ordered NaO$_{3}$I$_{0.5}$Br$_{0.5}$ (P2$_{1}$, monoclinic) / DFT-r2SCAN / orientationally averaged effective hole mass (harmonic average): 2.521 m₀
W$_{2}$MoS$_{4}$Se$_{2}$ (Cm, monoclinic) / PBE+D3(BJ) / orientationally averaged effective hole mass (harmonic average): 0.710 m₀
ordered AlP$_{0.5}$As$_{0.25}$Sb$_{0.25}$ (Cm, monoclinic) / PBE+D4 / orientationally averaged effective hole mass (harmonic average): 0.254 m₀
BiSbSe$_{2}$Te (R3m, rhombohedral) / DFT (LDA) (remark: doubtful: the gap is so narrow that the bands may be inverted) / orientationally averaged effective hole mass (harmonic average): 0.068 m₀